| crystal | case | theory | remark | E_vac − EF [eV] |
|---|---|---|---|---|
| SnZnS2 | sheet, two layers, turned 180°, S over S | r2SCAN | doubtful | 3.26 |
| CoSe | two-dimensional (2D) nanosheet, bilayer, parallel stacking, Se over Se | EV93 | - | 3.94 |
| InGaSSe2 | two-dimensional (2D) nanosheet, 2L, θ = 180°, Se atop In | rev-vdW-DF2 | doubtful: the k-mesh, or the interpolation on it, may be too coarse | 4.35 |
| Ta2CSeTe | two-dimensional (2D) nanosheet | r2SCAN+D3(BJ) | doubtful | 5.08 |
| Mn2Ga2Se5 | sheet, two layers, parallel, Se over Ga | BEEF-vdW | - | 4.31 |
| Ge2SeTe | sheet, two layers, parallel, Se over a deeper Ge | rev-vdW-DF2 | doubtful | 3.71 |
| Ni3GeTe2 | two-dimensional (2D) nanosheet, 2L, θ = 180°, Te atop Ge | rVV10 | - | 4.44 |
| Ni3GaTe2 | two-dimensional (2D) nanosheet, bilayer, 180° twist, Te on top of Te | LDA | - | 4.51 |
| Ni2SnTe2 | two-dimensional (2D) nanosheet, bilayer, 180° twist, Te on top of Te | r2SCAN+rVV10 | - | 5.03 |
| NiTe | two-dimensional (2D) nanosheet, bilayer, parallel stacking, Te over Ni | rVV10 | - | 4.72 |
| Ni2AsSe2 | two-dimensional (2D) nanosheet, bilayer, parallel stacking, Se over Se | r2SCAN | - | 5.36 |
| HfBiTe | two-dimensional (2D) nanosheet | r2SCAN+D3(BJ) | - | 4.66 |
| Co2AsTe2 | two-dimensional (2D) nanosheet, bilayer, parallel stacking, Te over Co | r2SCAN+rVV10 | - | 4.79 |
| Ti2PSe2 | sheet | r2SCAN | - | 5.43 |
| Mn2SSe2 | two-dimensional (2D) nanosheet, bilayer, 180° twist, Se on top of Se | SOGGA | - | 5.26 |
| ordered Sn0.5Ge0.5Te | two-dimensional (2D) nanosheet, 2L, θ = 180°, Sn atop Ge | rSCAN | doubtful | 4.88 |
| PbSnSe2 | two-dimensional (2D) nanosheet, 180°-twisted bilayer with Pb directly above non-interfacial Se | r2SCAN+rVV10 | doubtful | 5.43 |
| MnSeTe | two-dimensional (2D) nanosheet, bilayer, parallel stacking, Se over Mn | HSE03 | doubtful | 4.89 |
| SnAsSe3 | sheet, two layers, turned 180°, Se over a deeper Se | LDA | - | 5.30 |
| InSb2Te4 | sheet, two layers, parallel, Te over Sb | rev-vdW-DF2 | - | 4.83 |